How well do first-principles methods describe C14 Be2Re?

### Lattice constant c
| source | value | notes |
|---|---|---|
| PBEsol | 7.091 Å | calculated |
| lab | 7.101 Å | MgZn2 type |
| lab | 7.1 Å | C14 |
| lab | 7.09 Å | MgZn2 type (C14) |

### Density
| source | value | notes |
|---|---|---|
| r2SCAN | 11.61 g/cm³ | calculated |
| PBEsol | 11.7 g/cm³ | calculated |
| PBE | 11.48 g/cm³ | calculated |
| lab | 11.632 g/cm³ | X-ray density |

### Lattice constant a
| source | value | notes |
|---|---|---|
| PBEsol | 4.345 Å | calculated |
| lab | 4.354 Å | MgZn2 type |